Computed values

We ran r2SCAN+rVV10 on NaF(110) with a Sb(0001) overlayer (remark: this method failed a lab check: a work of adhesion's change between two substrates) and found that its interfacial work of separation is 0.23 J/m2, its Wad (capped at 2γ_metal) is 0.23 J/m2 and its contact angle θ is 104 degrees.
We ran r2SCAN meta-GGA on oxygen at an interfacial interstitial position in the TiSi(111)/Si(001) contact (impurity sheet density 1.12×10¹⁴ cm⁻²) (remark: another sort of site lies lower; an idealized interface; this method failed its lab check) and found that its Schottky barrier height for electrons is 0.39 eV and its ΦBp is 0.39 eV.
We ran r2SCAN+rVV10 on ZnGa2O4(001) with a La(111) overlayer (remark: this method failed its lab check) and found that its interfacial work of separation is 2.03 J/m2, its Wad (capped at 2γ_metal) is 1.70 J/m2 and its contact angle θ is 0 degrees.
When VP(10-10)/Li3Sb(110) is calculated with r2SCAN+rVV10 (remark: this method failed a lab check: work of separation), the interfacial work of separation is 1.06 J/m2.